First-principles data

Compound & Symmetry & System & Method & Remark & Result \\
\hline
Ti6Al2N & Fm-3m & - & r2SCAN+D3(BJ) & - & formation energy -0.72 eV per atom \\
GaRuZn & #63 & - & LDA & - & density of states within about 0.2 eV of the Fermi level 0.465 states/eV per atom \\
BaCuO2SeSr & #139 & under biaxial strain of +1.5% in the (001) plane & WC & - & density of states within about 0.4 eV of the Fermi level 0.392 states/eV per atom \\
Au7Si & #225 & - & TM & - & volume 16.9 Å³ per atom \\
Cu2Ni & #12 & fixed PtCu2 cell & r²SCAN & - & lowest optical phonon at the zone centre (negative if imaginary) 108.6 cm⁻¹ \\
Ba2Ir2Zn & #166 & - & r²SCAN & - & volume 33.5 Å³ per atom \\
Ca3GaO & #221 & - & r²SCAN & - & formation energy -1.52 eV per atom \\
BiBr2I4Na2Tl & #1 & - & HSE & doubtful: it includes the strain energy of another functional's geometry & energy of mixing from Na2TlBiI6 and Na2TlBiBr6 in the R3 structure 6.758 meV/atom \\
TiTa7 & P4/mmm & - & vdW-DF3-opt1 & - & density of states within about 0.2 eV of the Fermi level 1.574 states/eV per atom \\
AuRhSc2 & #123 & - & r2SCAN+rVV10 & - & volume 17.8 Å³ per atom \\
NbPtCu & P-6m2 & - & BLYP & - & volume 15.7 Å³ per atom \\
FeCuAl & P4/nmm & - & HSE & - & formation energy -0.19 eV per atom \\
Pb2S3Zn & #71 & - & MACE-MPA-0 (machine-learned potential) & - & volume 23.5 Å³ per atom \\
Sn2SSe & R-3m & - & r²SCAN & - & formation energy -0.40 eV per atom \\
Br4Cs4FrH & #87 & - & GGA-PBEsol & doubtful & hole mass (harmonic mean over directions) 2.324 m_e \\
Fr4SeS5 & Cm & - & GGA-PBEsol & doubtful & mean electronic relative permittivity 4.536; long-wavelength refractive index (mean over directions) 2.130 \\